DFT results

## water attack on cluster-modeled SiO₂ (Si(OH)₃-OSiH₃) with Si-O bond rupture in aqueous solution, no further explicit waters, etchant at 1 mol/L, an alternative to the lowest path found, direct path with no adduct
r²SCAN-D4/SMD//B3LYP-D4 results
remark: this method missed its lab check
maximum Gibbs energy rise from the reactants or any minimum to a later transition state at 25 °C: 136.2 kJ/mol

## the aqueous oxidation of the Ge-H bond of Ge(GeH3)2(SiH3)-H (a cluster model of SiGe) by peracetic acid, 3 further explicit waters, etchant at 1 mol/L, one-step oxidation
ωB97M-V/SMD//B3LYP-D4 results
remark: this method missed its lab check; B3LYP-D4 and ωB97M-V disagree, so the saddle may be misplaced; probably too high, as this functional overestimates saddles with a long O-O bond; ωB97M-V's barriers for Ge and SiGe are far above those from measured etch rates
maximum Gibbs energy rise from the reactants or any minimum to a later transition state at 25 °C: 121.0 kJ/mol
decadic logarithm of the Eyring–Polanyi rate per bond in s⁻¹ at 25 °C with etchant at 1 mol dm⁻³: -8.4
log k2 (Eyring, per bond, k2 in M⁻¹ s⁻¹, 25 °C, infinite dilution): -8.4